First-principles data

1. a single Ga adatom on Pd(111): RPBE (remark: the same calculation in r2SCAN+rVV10 missed its lab check on metal adatoms; the slab's magnetism may be an artefact) adsorption energy from the free atom (negative if bound) -3.539 eV
2. amorphous ternary oxide containing indium and gallium in a mole ratio of 2 to 1, In atom (bonded to 4 O at 1.99 to 2.20 Å), defect-free, quenched sample 5: LAK on r²SCAN geometries (remark: such values missed their lab check, which had only other elements; a learned potential made the glass) quadrupole coupling C_Q of ¹¹⁵In -345 MHz
3. MoSi$_{2}$, [1$\bar{1}$0] step on the (110) surface, C11b structure, unreconstructed, one layer high, from the vicinal (3 3 -2) surface with terraces 11.7 Å wide, second lowest-energy edge termination in PBEsol at midway chemical potentials, whose least coordinated atom is Si with 5 neighbours, stoichiometric: RPBE on rescaled PBEsol geometries (remark: the same calculation in r2SCAN+rVV10 missed its lab check) step formation energy per period 552 meV, step formation energy per length 120.9 meV/Å
4. regular Si-Si bond near the SiO$_{2}$/relaxed Si$_{0.5}$Ge$_{0.5}$(001) interface, 0.7 Å into the Si0.5Ge0.5 from interface 2, total charge 0, reaction: Si-Si + HF → Si-F + H-Si: RPBE + transition-state theory with a kT/h prefactor (remark: one path at one site in one model; not checked against measurements) log10 of the zero-point-corrected forward rate per second (at 125 °C) -2.6, log10 of the zero-point-corrected forward rate per second (at 400 °C) 4.0, log10 of the zero-point-corrected reverse rate per second (at 125 °C) -4.7, log10 of the zero-point-corrected reverse rate per second (at 400 °C) 2.7
5. amorphous form of Ga$_{2}$O$_{3}$, O atom (neighbours Ga at 1.78 Å (which has 4 O), Ga at 1.97 Å (6 O), Ga at 2.00 Å (6 O)), defect-free, quenched sample 8, 1 eV broadening, energy scale calibrated to ZnO's measured peak: r²SCAN with half a core hole (remark: not checked against measurements; a learned potential made the glass) peak cross-section of the O K-edge absorption (1st of 3 peaks) 1.10 Mb, peak cross-section of the O K-edge absorption (2nd of 3 peaks) 0.94 Mb, peak cross-section of the O K-edge absorption (3rd of 3 peaks) 0.48 Mb
6. W on Ga's site with added H near the interface of amorphous SiO2 on amorphous InGaZnO4 (model 2), 1.8 Å into the amorphous InGaZnO4 from interface 1: HSE06 (remark: one site in one model; one charge is only metastable; the glass itself may hold the carrier; the passivant doesn't stay bonded at the defect; includes a wider rearrangement of the stack; not checked against measurements) transition level above valence band of amorphous InGaZnO4 (+1/0) 3.43 eV
7. amorphous gallium zinc oxide (2:1 Ga:Zn) with one O replaced by Cl, at an O site originally bonded to Ga at 1.94 Å, Zn at 1.97 Å, Zn at 1.98 Å, Ga at 2.13 Å, Fermi level at the conduction band minimum, against ½Cl2 and ½O2: HSE06 (remark: a learned potential made the glass; not checked against measurements; one site in one model) formation energy (charge +1) 2.27 eV, formation energy (charge -1) 2.70 eV
8. cleavage of surface-bound SiCl into adsorbed Cl and Si atoms on the Co/Si-terminated (110) facet of CoSi$_{2}$: RPBE//rev-vdW-DF2 (remark: not checked against measurements) reaction energy (each species adsorbed separately) 0.60 eV